First-principles data

SCAN predicts that CdScBi (P4/nmm) has an average DOS within approximately ±0.2 eV of the Fermi level of 0.443 states/eV per atom.
PET-OMat-S (machine-learned potential) predicts that orthorhombic ZnNi2Y (#51) has an E_f of -0.44 eV per atom.